formula  case  method  remark  result
wurtzite AlN with Ca on 25% of the cation sites and Sn on 25% of the cation sites  stress-free, one quasi-random Al24Ca12Sn12N48 cell, uniform polarization reversal through the layered hexagonal structure  PBEsol  the same calculation in r2SCAN+rVV10 missed its lab check; real films switch at far lower fields  forward intrinsic coercive field (maximum-slope estimate from the switching path) 21.0 MV/cm; Ec,int from the path's maximum slope, backward direction 18.0 MV/cm
gaseous LaMe  name: methyllanthanum  binary-encounter-Bethe (BEB) theory on G0W0 levels//ωB97X-D3(BJ)  not checked against measurements  peak value of the total electron ionisation cross-section Q_ion 12.4 Å²; electron energy at which the ionization cross section peaks 46 eV